With r²SCAN with spin-orbit coupling, we obtain for SrCaAu2As2 [Pnnm] an E_inv (r2SCAN, negative for inverted bands) of -0.80 eV.

Calculations on BaIn2BiSb [P21/m] with r²SCAN with spin-orbit coupling yield an E_inv (r2SCAN, negative for inverted bands) of 0.11 eV.

With r²SCAN with spin-orbit coupling, we obtain for Zn2SnSb2Te [P3m1] an E_inv (r2SCAN, negative for inverted bands) of -0.15 eV.

With r²SCAN with spin-orbit coupling, we obtain for Na2MgPb [P4/nmm] an E_inv (r2SCAN, negative for inverted bands) of -0.59 eV.

With r²SCAN with spin-orbit coupling, we obtain for PbHg2Se2 [C2/m] an E_inv (r2SCAN, negative for inverted bands) of -0.03 eV.

Calculations on Bi2PoTeSe [R-3m] with r²SCAN with spin-orbit coupling yield an E_inv (r2SCAN, negative for inverted bands) of -1.19 eV.

Calculations on Li2BaGe [Pmmn] with r²SCAN with spin-orbit coupling yield an E_inv (r2SCAN, negative for inverted bands) of 0.66 eV.

Calculations on wurtzite mercuric selenide [P63mc] with r²SCAN with spin-orbit coupling yield an E_inv (r2SCAN, negative for inverted bands) of -0.70 eV.